| Formula | Space group | Case | Functional | Result |
|---|---|---|---|---|
| YLaSe3 | Cmcm, orthorhombic | - | r2SCAN+rVV10 | magnetic moment per atom 0.00 Bohr magnetons per atom |
| Sn3In8Zn4MoP15O | Pm, monoclinic | (102) surface | r2SCAN | surface energy per unit area 0.76 J m⁻² |
| zinc-blende BeSe | - | face: (0 0 1) | r2SCAN+rVV10 | surface energy of the most stable (001) termination 1.12 J m⁻² |
| KTlAl2As4S10 | P1 | Ge on As's site | r2SCAN, against HSE06's band edges | acceptor ionization energy 1.27 eV; deepest defect energy level (above the VBM or below the CBM, whichever is closer) 1.27 eV |
| NiScB4 | I4/mmm, tetragonal | - | r2SCAN | shear modulus G 119 GPa; modulus of elasticity 299 GPa |
| Ca9As2Se6 | Cmcm, orthorhombic | - | r2SCAN | ΔHf -2.00 eV/atom |
| Mo2HfO8 | P-3m1, trigonal | - | HSE06 | calculated bandgap 4.79 eV |
| Sn6Fe6Hf | P6/mmm, hexagonal | - | r2SCAN | magnetic moment per atom 0.00 Bohr magnetons per atom |